Calculated properties

When interstitial iron in 4H-SiC (4H polytype, neutral, 2 unpaired electrons) is calculated with r2SCAN (remark: rough, as an atom is too loosely held to be harmonic), the spring constant for stretching between iron and the closest carbon atom is 11.5 eV/Å², the radial Fe–C force constant kr (2nd closest neighbouring C atom) is 8.8 eV/Å², the k_stretch(Fe–C) for the 3rd–4th nearest C is 11.4 eV/Å², the Fe–Si stretching force constant for the 2 nearest Si neighbors is 8.2 eV/Å², the k_stretch(Fe–Si) for the 3rd nearest Si is 4.8 eV/Å² and the bond-stretching force constant k between Fe and its 4th closest Si atom is 7.1 eV/Å².